{"compound": "beta-K2CO3", "system": "neutral O vacancy defect (site 2 of 2), supercell size: 36 atoms", "method": "DFT (r2SCAN)", "average outward displacement of the defect's nearest neighbors [Å]": -0.306, "largest displacement magnitude among host-lattice atoms [Å]": 0.306}
{"compound": "WMoTe4", "space_group": "P-6m2", "system": "neutral W-on-Te antisite (next to 3 W), 24-atom cell", "method": "rev-vdW-DF2", "average outward displacement of the defect's nearest neighbors [Å]": -0.268, "largest displacement magnitude among host-lattice atoms [Å]": 0.276}